DFT results

r2SCAN+rVV10 gives TaO2(CO2)2 in C2/m, monoclinic a volumetric mass density of 4.31 g/cc, a decomposition energy ΔEd (compound minus competing phases) of 312 meV/atom, a crystal binding energy relative to isolated atoms of 6.25 eV atom⁻¹ and a density of states at the Fermi level of 0.09 per eV per atom.